When zincblende Sn$_{0.5}$Ge$_{0.5}$ is calculated with PBE+D3 (remark: doubtful: it includes the strain energy of another functional's geometry), the formation enthalpy is 0.04 eV per atom.
When Sr$_4$H$_3$F$_5$ (space group #215) is calculated with PET-MAD-S 1.6 (machine-learned potential), the formation enthalpy is -2.92 eV per atom.
When a 2D slab of Zn$_6$P$_3$I$_2$Cl is calculated with PBE (remark: doubtful: it includes the strain energy of another functional's geometry), the formation enthalpy is -0.40 eV per atom.
We ran r2SCAN on scandium tantalate (ScTaO$_4$) (space group #119) and found that its formation enthalpy is -3.48 eV per atom.